Simulation summary

reaction Sc(acac)2* → Sc(CH3C(O)CHC(CH2)O)(acac)* + H* on Sc/Si-terminated ScSi(010) (axes c < a < b), acac: acetylacetonate
functional: r²SCAN+rVV10//rev-vdW-DF2
remark: the same calculation in rev-vdW-DF2 missed its lab check
intrinsic activation energy of the surface step, from the adsorbed reactant: 0.87 eV

free-standing (100) slab of polar orthorhombic (Pca21) ZrO2 with 6 cation layers, top and bottom surfaces each with 4 adsorbed H2O per 26 Å² cell, polar direction c
functional: PBEsol on r²SCAN+rVV10 geometries
remark: the same calculation in r2SCAN+rVV10 missed its lab check; the bare film is only metastable
ΔE per adsorbed H2O with respect to the clean film (negative when adsorption is favored): -1.014 eV

monoclinic hafnium(IV) oxide in P21/c, interstitial tungsten atom (W_i), total spin moment of 1 μB in the +3 charge state and 0 μB in the +2 charge state
functional: HSE06
remark: the host also self-traps holes; from an extrapolated curve; such barriers missed their lab check, and real ones can be far lower
classical hole capture barrier at charge +2 from the configuration coordinate diagram: 1.50 eV

Ti(N(CH3)2)3* → Ti(N(CH3)2)2* + N(CH3)2* on the Si/Ti-terminated Ti5Si3(0001) surface
functional: r²SCAN+rVV10//rev-vdW-DF2
remark: the same calculation in rev-vdW-DF2 missed its lab check; run without spin, with rev-vdW-DF2's change with spin added; the program warned about an electronic state
intrinsic activation energy of the surface step, from the adsorbed reactant: 0.45 eV

Si(001)-(2×1):H surface (termination intact outside the sites involved), band of the rock of GeH2 bonded to two Ge (mixed with the rock of GeH3 bonded to Ge; one mode per cell) at the reacting site after the step Ge2H6(g) → Ge2H5* + H* (at the two atoms of one dimer (bare Ge and bare Ge)), slab model with a cell area of 2.4 nm²
functional: rev-vdW-DF2
remark: the product may have lower forms
harmonic wavenumber: 304 cm^-1

a-InGaZnO (In:Ga:Zn = 2:1:1), O atom (bonded to 4 In; 3.65 Å from the defect) at interstitial H (charge -1; as a hydroxyl; nearest metals Zn at 2.6 Å, In at 2.7 Å, In at 3.0 Å, In at 3.1 Å and In at 3.1 Å)
functional: r2SCAN
remark: such values missed their lab check; a learned potential made the glass; metals trap two of the electrons, and in HSE06 such forms are almost never as stable as charge +1; includes a lasting rearrangement of the glass
¹⁷O C_Q: 2.08 MHz
asymmetry parameter η of the electric field gradient tensor: 0.68

(101)-oriented α-cristobalite SiO2 with 2.4 O–TMS and 2.4 OH surface groups per 100 Å², band of the C-H stretch of CH3 bonded to Si (one mode per cell) at the reacting site after the step O-H* + HfCl4 → O-HfCl3* + HCl, slab model with a cell area of 1.6 nm²
functional: r²SCAN+rVV10
remark: not checked against measurements; one of several forms of this termination; the product may have lower forms
integrated IR absorption intensity per cell, polarised along the surface normal: 0.6 km/mol

amorphous In-Ga-Zn oxide (In:Ga:Zn = 2:3:1), O atom (neighbours Ga at 1.89 Å (which has 4 O), In at 2.21 Å (4 O), In at 2.30 Å (6 O), In at 2.35 Å (4 O); 2.48 Å from the defect) at an O vacancy holding two H (charge 0; as two H on metals; the missing O was bonded to 1 In and 2 Ga; nearest metals Ga at 2.0 Å, In at 2.1 Å, Ga at 2.5 Å, In at 3.0 Å and Ga at 3.4 Å)
functional: r2SCAN
remark: such values missed their lab check; a learned potential made the glass
¹⁷O C_Q: -1.88 MHz
asymmetry parameter η of the electric field gradient tensor: 0.85

Ga_Si near the a-SiO2/a-InGaZnO4 interface (model 2), 2.8 Å from interface 1 in a-SiO2, coordinated by 4 O
functional: HISS
remark: one site in one model; involves a charge at which the stack's own anions bond to each other; the same calculation in HSE06 missed its lab check
disproportionation energy U_eff for 2 D^q → D^(q+1) + D^(q−1), q = 0: -0.22 eV

4H-carborundum in P63mc, boron–scandium complex (B_Si–Sc_Si), 4H polytype, charge -1, spin 1/2, on the hexagonal site of Si and the quasi-cubic site of Si, about Cs symmetry, nucleus: C with 1 B at 1.74 Å and 3 Si at 1.89 Å, 2.71 Å from the atom with the most spin, mean of 2 alike
functional: DD-PBE0 on HSE06 geometries
¹³C isotropic hyperfine parameter a_iso: 14.2 MHz
¹³C anisotropic hyperfine parameter b (A∥ = a + 2b): 3.01 MHz
spin-up minus spin-down electron count in the atom's Voronoi cell: 0.026 electrons

bond-cleaving attack of water, assisted by NH3, on the Si–N bond of the SiON cluster model Si(OSiH3)3-NHSiH3 in the aqueous phase, explicit solvation by 3 further H2O, 1 mol dm⁻³ etchant, by an associative mechanism
functional: r²SCAN-D4/SMD//B3LYP-D4
remark: this method missed its lab check; ωB97M-V's Si-N barriers are far below those from measured etch rates
Gibbs free energy barrier at 25 °C (largest rise from the reactants or any preceding minimum): 49.9 kJ/mol
lg(k/s⁻¹) per bond from Eyring theory at 25 °C and c(etchant) = 1 mol/L: 4.1

Ge (germanium), substitutional iodine atom (I_Ge), charge state +1
functional: r2SCAN
remark: rough, as its electronic state depends on the k-points
I displacement from the ideal lattice site: 0.06 angstrom

Ga vacancy near the Si3N4 interface on both polar faces of Al0.25Ga0.75N, in Al0.25Ga0.75N, 3.2 Å from the metal-polar Al0.25Ga0.75N(0001)/Si3N4 interface (no. 1)
functional: HSE06
remark: one site in one model; this method missed its lab check
trap energy E_T − E_V for the 0/-1 transition, with respect to the Al0.25Ga0.75N valence band: 1.61 eV
trap energy E_T − E_V for the -1/-2 transition, with respect to the Al0.25Ga0.75N valence band: 1.92 eV
trap energy E_T − E_V for the -2/-3 transition, with respect to the Al0.25Ga0.75N valence band: 2.37 eV

Nb–O bond cleavage in NbO(OH)2-ONbO(OH)2 (a cluster model of Nb2O5) by HF2⁻ in aqueous solution, 3 additional explicit water molecules, 1 M etchant, pathway in which the metal first binds the incoming group
functional: ωB97M-V/C-PCM//B3LYP-D4
remark: this method missed its lab check; in ωB97M-V/SMD it lies below a neighboring minimum, so is no barrier from that side; includes the metal's uptake of water; the metal may hold too few waters; forms with a further bridge, which can be much lower, were left out
ΔG at 25 °C from the separated reactants to the first transition state (Nb–F bond formation with hydrogen transfer): -58.9 kJ/mol

hexagonal boron nitride, aluminum–silicon complex (Al_B–Si_B), at the measured lattice, charge +1, atom: Al with 4 N at 1.75 to 2.09 Å, part of the defect
functional: HSE06 ΔSCF on r²SCAN geometries
remark: such values missed their lab check, which had only other elements
Al 2p BE shift referenced to the aluminum-on-boron defect with charge 0: 1.05 eV

initially clean Ag(111) after adsorption of 10.4 H atoms per nm², reaction H(g) → H(surface), in-plane supercell area: 0.86 nm2
functional: r²SCAN+rVV10
remark: this method missed its lab check
avg. reaction energy, zero to current coverage: -2.24 eV

product-complex minimum on the gas-phase potential energy surface for the protolysis Hf(CH3O)3I + HI → Hf(CH3O)2I2 + CH3OH, in the singlet electronic state
functional: PBE0-D3(BJ)//ωB97X-D3(BJ)
remark: not checked against measurements
H − H(separated reactants) at 298 K: -84.8 kJ/mol

amorphous Ga-Zn-O with Ga:Zn = 5:1, Ga atom (bonded to 5 O; 2.55 Å from the defect) at an O vacancy holding two H (charge +2; as one H on metal and a hydroxyl; the missing O was bonded to 3 Ga; nearest metals Ga at 1.8 Å, Ga at 1.8 Å, Ga at 2.5 Å, Ga at 3.3 Å and Ga at 3.4 Å)
functional: r2SCAN
remark: not checked against measurements; a learned potential made the glass; without the cell's charged background, about 0.2 eV higher per unit of positive charge; with the core hole its sign may differ
Ga 1s binding energy shift in the initial-state approximation, relative to the Ga mean in the pristine film: 0.35 eV
Ga 1s BE shift (initial state only, same atom, defective minus pristine): 0.25 eV

reaction SiHCl3* → SiHCl2* + Cl* on Ru/Si-terminated CsCl-type RuSi(110) with 6.2 CO per nm² preadsorbed, periodic surface cell of 0.97 square nanometres
functional: harmonic transition-state theory on r²SCAN+rVV10//rev-vdW-DF2
remark: the same calculation in rev-vdW-DF2 missed its lab check on clean surfaces' barriers; DFT didn't follow the whole path
log10(k_f/s⁻¹) at 200 °C: -2.2
log10(k_f/s⁻¹) at 300 °C: 0.1
log10(k_f/s⁻¹) at 400 °C: 1.8
log10 of the unblocked reaction probability per gas-surface encounter at 300 °C (no blocking by the layer): -10.5

a-InGaZnO (In:Ga:Zn = 2:1:3), O atom (bonded to 2 In and 2 Zn; to 1 In and 2 Zn without the defect; 2.81 Å from the defect) at interstitial H (charge -1; as H on metal; nearest metals Zn at 1.5 Å, Zn at 1.8 Å, Zn at 1.9 Å, Zn at 2.9 Å and Zn at 3.4 Å)
functional: HSE06 on r²SCAN geometries
remark: such values missed their lab check; a learned potential made the glass; usually not the lowest form at this charge; includes a lasting rearrangement of the glass
¹⁷O C_Q: 1.53 MHz

Si0.5Ge0.5(100)-2×1 passivated with one hydrogen atom per dimer atom, recoil ejection of Si from the surface, kick along the outward normal to the Si atom, which has 3 Si-Ge and 1 Si-Si bonds to the surface and lies 2.69 Å below the highest atom, 1.22 nm² cell at 0 K, one trajectory after a recoil of 11.6 eV
functional: r²SCAN molecular dynamics
kinetic energy of Si along the surface normal at t = 56.05 fs: 2.91 eV
kinetic energy of Si along the surface normal at t = 68.57 fs: 2.09 eV
kinetic energy of Si along the surface normal at t = 81.77 fs: 1.54 eV
kinetic energy of Si along the surface normal at t = 99.37 fs: 1.03 eV
kinetic energy of Si along the surface normal at t = 119.17 fs: 0.67 eV
kinetic energy of Si along the surface normal at t = 145.57 fs: 0.43 eV

initially bare Cu2O(111), after adsorbing 2.4 HCl per nm², 1.24 nm² cell
functional: r²SCAN+rVV10
remark: a rebuilt layer, which a real surface needn't reach
shift of the vacuum level from the unmodified surface, relative to the potential deep in the slab: -0.25 eV

first intermediate formed when F⁻ cleaves the Si-Si bond of Si(OH)3-SiF3 (a cluster model of silicon) in aqueous solution, 3 further explicit waters, etchant at 1 mol/L, associative path; at this point: adduct
functional: B3LYP-D4/C-PCM
Si-Si bond distance (bond to the leaving group): 2.420 angstrom
internuclear separation R(Si–F) of the new bond: 1.721 angstrom
angle between the newly bound group and the leaving group at the reaction center: 178 degrees

ZnInGaO4 (IGZO) in R3m, yttrium substituting for gallium (Y_Ga), ordered approximant, 1×10²⁶ neutral defects/m³
functional: PBEsol (partly with r²SCAN force constants) + T-matrix and Boltzmann transport
remark: the same calculation in r2SCAN missed its lab check; the real, disordered material conducts heat much less well
average phonon-defect scattering rate at 2 THz due to force-constant changes only: 4.6 ns⁻¹

gaseous AlMe2(iPr-amd), name: (N,N'-diisopropylacetamidinato)dimethylaluminium
functional: binary-encounter-Bethe (BEB) theory on G0W0 levels//ωB97X-D3(BJ)
remark: not checked against measurements
electron impact energy at maximum σ_ion: 72 eV

elementary step CH3CH2OH* → CH3CH2O* + H* on CH3-covered Ru(0001) with 5.9 preadsorbed CH3 per nm², periodic surface cell of 1.02 square nanometres
functional: r²SCAN+rVV10//rev-vdW-DF2
remark: the same calculation in rev-vdW-DF2 missed its lab check on clean surfaces' barriers
intrinsic activation energy of the surface step, from the adsorbed reactant: 0.75 eV
reverse E_a relative to isolated adsorbed products: 1.45 eV

Pca2_1 ZrO2:Sr with 3.12% Sr on the cation sublattice and 1.56% compensating plus 3.12% uncompensated V_O on the O sublattice, zero stress, one Zr31SrO61 SQS supercell, coherent switching path through the t-phase
functional: PBEsol
remark: not checked against measurements
energy barrier to polarisation reversal, ΔE_b: 38.7 meV per formula unit
ΔE between final and initial polarization states, E_final − E_initial, with dopants kept on their original sites: 30.6 meV per formula unit
spontaneous polarization P_s (half the switched charge along c): 46.9 μC cm⁻²

the aqueous cleavage of the In-O bond of InF2(H2O)-OIn(OH)2(H2O) (a cluster model of In2O3) by H2O2 (keeping its O-O bond), 3 further explicit waters, etchant at 1 mol/L, a path on which the metal first binds the new group
functional: PBE0-D3(BJ)/SMD//B3LYP-D4
remark: this method missed its lab check; a structure keeps a stray imaginary mode; the metal has fewer neighbors than in many solids, so may react far more easily than its film; the metal may hold too few waters; ωB97M-V's barriers on metals are below measured ones; forms with a further bridge, which can be much lower, were left out
Gibbs free energy barrier at 25 °C (largest rise from the reactants or any preceding minimum): 45.7 kJ/mol
lg(k/s⁻¹) per bond from Eyring theory at 25 °C and c(etchant) = 1 mol/L: 4.8

aqueous reaction of the HF2⁻ ion with GeF3–OSi(OH)3 (a molecular model of germanium silicate) to cleave the Ge–O linkage, explicit solvation by 3 further H2O, 1 mol dm⁻³ etchant, by an associative mechanism
functional: PBE0-D3(BJ)/SMD//B3LYP-D4
remark: this method missed its lab check; no saddle was found, so a constrained structure stands in for it
ΔG at 25 °C from the separated reactants to the first transition state (Ge–F bond formation with hydrogen transfer): 4.3 kJ/mol

amorphous Ga-Zn-O with Ga:Zn = 1:5, Zn atom (bonded to 4 O; 3.96 Å from the defect) (the higher in coupling of 2 such) at an O vacancy (charge +2; the missing O was bonded to 1 Ga and 3 Zn; nearest metals Zn at 2.3 Å, Zn at 2.4 Å, Zn at 2.5 Å, Ga at 3.1 Å and Zn at 3.4 Å)
functional: LAK on r²SCAN geometries
remark: such values missed their lab check; a learned potential made the glass; includes a lasting rearrangement of the glass
C_Q (e²qQ/h) of ⁶⁷Zn: 31.1 MHz

one Bi adatom at the triangular-microfaceted B step of the Au(111) surface
functional: transition-state theory on RPBE with r²SCAN+rVV10's prefactor
remark: the same calculation in r2SCAN+rVV10 missed its lab check on barriers
k_hop,down per path (T = 25 °C): 360 s⁻¹
k_hop,down per path (T = 100 °C): 32000 s⁻¹
k_hop,down per path (T = 250 °C): 5.5e+06 s⁻¹
k_hop,down per path (T = 400 °C): 9.4e+07 s⁻¹

arsenic-doped γ-InSe, R3m, with As substituting for 2% of the Se atoms (3.4×10²⁰ /cm³), bulk layered crystal, periodic neutral dopants, site beside 3 In (lower half of its layer, along z), undoped r2SCAN+rVV10 lattice, site symmetry 3m, no SOC
functional: LAK on r²SCAN+rVV10 geometries
remark: not checked against measurements; another form is close in energy, and other methods may prefer it
valence band edge shift due to doping (lowest split component): -0.483 eV
spectral weight in the lowest-energy level arising from valence band edge splitting: 10 %
doping-induced shift of the second-lowest sublevel of the split valence band edge: 0.104 eV
VBM spectral weight (second split component from the bottom): 90 %